Simulation summary

According to r²SCAN, the Zn(2p) photoemission peak of Zn₈TeSe₇ (F4̄3m, cubic) (reference: zinc, in space group 194) has a VBM-referenced binding energy (BE) of 1021.36 eV, a chemical shift of the core level of -0.44 eV, a core-level binding energy shift due to initial-state effects of -1.54 eV and a relaxation contribution to the binding energy shift of 1.10 eV.

According to r²SCAN, Mg₂C₃ (dimagnesium tricarbide) (C2/m, monoclinic) (at 600 K) has a phonon thermal conductivity along the a axis of 7.2 W/mK, a lattice thermal conductivity κl in the b direction of 5.9 W/mK and a lattice thermal conductivity along the c axis of 6.5 W/mK.